DFT results

CoTaSi [F4̄3m, No. 216]
functional: HSE06
calculated width of the largest electronic gap close to EF: 1.848 eV
calculated energy separation between the highest filled and lowest empty states: 1.848 eV

AcCsS₂ (112̄0) surface [R3̄m, No. 166], 6.6 Å thick film
functional: r²SCAN+rVV10
EA: 1.78 eV

GaZrSc₂N [P4/mmm, No. 123]
functional: HSE06
near-Fermi-level density of states (DOS, window half-width ≈ 0.4 eV): 0.415 states/eV per atom

WTaSe₄ [Pmma, No. 51]
functional: LDA
remark: doubtful: it includes the strain energy of another functional's geometry
ΔHf: -0.65 eV/atom

Ag₃Pd₂Mg₄ (101̄0) surface [P3̄m1, No. 164], 11.7 Å thick film
functional: r2SCAN
E_surf: 1.20 J m⁻²

NbBiBa₂O₆ [C2/c, No. 15], bismuth-site zirconium, 1 of 4 replaced
functional: HSE06
remark: doubtful: it includes the strain energy of another functional's geometry
ΔE_sub: -6.04 eV

NiZr₃O [Cmcm, No. 63], nickel-site silicon, 1 of 6 replaced
functional: PBEsol
near-Fermi-level density of states (DOS, window half-width ≈ 0.4 eV): 0.715 states/eV per atom

MnLiCs₂H₆ [P3̄, No. 147]
functional: r²SCANh
remark: doubtful
calculated width of the largest electronic gap close to EF: 2.054 eV

NbPdZn2 [P4/mmm], (110) surface, 8.1 Å film
functional: LDA
remark: doubtful
near-Fermi-level density of states (DOS, window half-width ≈ 0.2 eV): 0.682 states/eV per atom

Au2AgAl [P4/mmm], neutral Ag-on-Au antisite, 32-atom cell
functional: SCAN+rVV10
near-Fermi-level density of states (DOS, window half-width ≈ 0.4 eV): 0.274 states/eV per atom

HgMg₂S₃ (010) surface [Fdd2, No. 43], 6.1 Å thick film
functional: HSE12
calculated smallest direct gap: 3.736 eV

BiFeLaBaO₆ [Cm, No. 8], neutral hydrogen in an interstitial position, calculated in a cell of 30 atoms
functional: BEEF-vdW
near-Fermi-level density of states (DOS, window half-width ≈ 0.4 eV): 0.168 states/eV per atom
spin polarisation near the Fermi level: -1.02 %
total spin magnetic moment of the cell: 13 μB
maximum local spin moment: 3.683 μB

Au5Sn4 [I4/m], (101) surface, 11.3 Å film
functional: WC
electron work function: 4.35 eV

Al₃NiPt₂ [R3m, No. 160], aluminum-site gallium (site 1 of 3), 1 of 12 replaced
functional: r2SCAN
unit-cell parameter a: 4.045 Å
c: 20.92 Å
mean dopant-site bond length (CN = 4): 2.529 Å
change in cell volume per atom: 0.113 %

AlPtIr₂Mo₁₂ [Pmm2, No. 25], neutral iridium-on-molybdenum antisite (next to 4 Ir and 10 Mo), calculated in a cell of 32 atoms
functional: r2SCAN
near-Fermi-level density of states (DOS, window half-width ≈ 0.4 eV): 0.757 states/eV per atom

Al₈Cr₄La [C2/m, No. 12], aluminum-site silicon (14-fold site), 1 of 16 replaced
functional: mBEEF
near-Fermi-level density of states (DOS, window half-width ≈ 0.4 eV): 0.576 states/eV per atom
spin polarisation near the Fermi level: -7.62 %
total spin magnetic moment of the cell: 9.986 μB
maximum local spin moment: 1.453 μB